{"compound": "gaseous SiMe3(NHtBu)", "system": "name: (tert-butylamino)trimethylsilane", "method": "binary-encounter-Bethe (BEB) theory on Hartree-Fock orbitals with an ωB97M-V threshold", "remark": "not checked against measurements", "total ionisation cross section σ_ion for 10 eV electrons [Å²]": 0.293, "total ionisation cross section σ_ion for 12 eV electrons [Å²]": 0.705, "total ionisation cross section σ_ion for 15 eV electrons [Å²]": 2.45, "total ionisation cross section σ_ion for 20 eV electrons [Å²]": 8.02, "total ionisation cross section σ_ion for 30 eV electrons [Å²]": 16.2, "total ionisation cross section σ_ion for 50 eV electrons [Å²]": 23.1}
{"compound": "gaseous pyrrolidine", "method": "binary-encounter-Bethe (BEB) theory on Hartree-Fock orbitals with an ωB97M-V threshold", "remark": "not checked against measurements", "total ionisation cross section σ_ion for 10 eV electrons [Å²]": 0.147, "total ionisation cross section σ_ion for 12 eV electrons [Å²]": 0.430, "total ionisation cross section σ_ion for 15 eV electrons [Å²]": 1.45, "total ionisation cross section σ_ion for 20 eV electrons [Å²]": 3.96, "total ionisation cross section σ_ion for 30 eV electrons [Å²]": 8.00, "total ionisation cross section σ_ion for 50 eV electrons [Å²]": 11.5}
{"compound": "gaseous Ti(SiMe3)Cl3", "system": "name: trichloro(trimethylsilyl)titanium", "method": "binary-encounter-Bethe (BEB) theory on Hartree-Fock orbitals with an ωB97M-V threshold", "remark": "not checked against measurements; Hartree-Fock's electronic state may differ from DFT's", "total ionisation cross section σ_ion for 10 eV electrons [Å²]": 0.167, "total ionisation cross section σ_ion for 12 eV electrons [Å²]": 0.432, "total ionisation cross section σ_ion for 15 eV electrons [Å²]": 2.42, "total ionisation cross section σ_ion for 20 eV electrons [Å²]": 8.20, "total ionisation cross section σ_ion for 30 eV electrons [Å²]": 16.1, "total ionisation cross section σ_ion for 50 eV electrons [Å²]": 22.4}
{"compound": "gaseous NbI2", "system": "name: niobium diiodide", "method": "binary-encounter-Bethe (BEB) theory on Hartree-Fock orbitals with an ωB97M-V threshold", "remark": "not checked against measurements; Hartree-Fock's electronic state may differ from DFT's", "total ionisation cross section σ_ion for 10 eV electrons [Å²]": 0.256, "total ionisation cross section σ_ion for 12 eV electrons [Å²]": 1.81, "total ionisation cross section σ_ion for 15 eV electrons [Å²]": 5.02, "total ionisation cross section σ_ion for 20 eV electrons [Å²]": 9.00, "total ionisation cross section σ_ion for 30 eV electrons [Å²]": 13.1, "total ionisation cross section σ_ion for 50 eV electrons [Å²]": 15.3}